Calculated properties

gaseous CH (name: methylidyne) was studied in binary-encounter-Bethe (BEB) theory on G0W0 levels//ωB97X-D3(BJ) (remark: not checked against measurements), where its electron ionization (EI) cross-section peak energy equals 70 eV.

Within binary-encounter-Bethe (BEB) theory on G0W0 levels//ωB97X-D3(BJ), gaseous InH2(OiPr) (name: dihydrido(isopropoxo)indium) (remark: not checked against measurements) is found to have an electron ionization (EI) cross-section peak energy of 76 eV.

gaseous InHI2 (name: hydridodiiodoindium) was studied in binary-encounter-Bethe (BEB) theory on G0W0 levels//ωB97X-D3(BJ) (remark: not checked against measurements), where its electron ionization (EI) cross-section peak energy equals 56 eV.

Within binary-encounter-Bethe (BEB) theory on G0W0 levels//ωB97X-D3(BJ), gaseous [ZnBr2]2 (name: zinc dibromide dimer) (remark: not checked against measurements) is found to have an electron ionization (EI) cross-section peak energy of 70 eV.

gaseous SnHBr3 (name: tribromohydridotin) was studied in binary-encounter-Bethe (BEB) theory on G0W0 levels//ωB97X-D3(BJ) (remark: not checked against measurements), where its electron ionization (EI) cross-section peak energy equals 59 eV.

Within binary-encounter-Bethe (BEB) theory on G0W0 levels//ωB97X-D3(BJ), gaseous NEtMe2 (name: ethyldimethylamine) (remark: not checked against measurements) is found to have an electron ionization (EI) cross-section peak energy of 74 eV.

gaseous CHFBr2 (name: dibromofluoromethane) was studied in binary-encounter-Bethe (BEB) theory on G0W0 levels//ωB97X-D3(BJ) (remark: not checked against measurements), where its electron ionization (EI) cross-section peak energy equals 72 eV.

gaseous AlH(vinyl) (name: hydrido(vinyl)aluminium) was studied in binary-encounter-Bethe (BEB) theory on G0W0 levels//ωB97X-D3(BJ) (remark: not checked against measurements), where its electron ionization (EI) cross-section peak energy equals 60 eV.

gaseous ZnH(NiPr2) (name: (diisopropylamido)hydridozinc) was studied in binary-encounter-Bethe (BEB) theory on G0W0 levels//ωB97X-D3(BJ) (remark: not checked against measurements), where its electron ionization (EI) cross-section peak energy equals 77 eV.

Within binary-encounter-Bethe (BEB) theory on G0W0 levels//ωB97X-D3(BJ), gaseous S(O)H (name: hydridooxosulfur) (remark: not checked against measurements) is found to have an electron ionization (EI) cross-section peak energy of 80 eV.

gaseous SiH3OO (name: silylperoxyl radical) was studied in binary-encounter-Bethe (BEB) theory on G0W0 levels//ωB97X-D3(BJ) (remark: not checked against measurements), where its electron ionization (EI) cross-section peak energy equals 82 eV.

gaseous SiMe3(nBu) (name: butyltrimethylsilane) was studied in binary-encounter-Bethe (BEB) theory on G0W0 levels//ωB97X-D3(BJ) (remark: not checked against measurements), where its electron ionization (EI) cross-section peak energy equals 70 eV.